| Crystal | Symmetry | Method | Remark | Result |
|---|---|---|---|---|
| Fr4CuBr3 | Cmmm, no. 65 | PET-MAD-S 1.6+D3(BJ) (machine-learned potential) | doubtful: it relaxed to a cell whose proportions differ from the given one's by over 8% | bulk modulus 13 GPa |
| hcp columbium | P6_3/mmc, no. 194 | PBEsol+DMFT | - | highest long-lived on-site d-electron moment in the paramagnetic (PM) phase 0.131 μB; largest instantaneous d-shell magnetic moment 1.750 μB; quasiparticle mass enhancement 1.128 |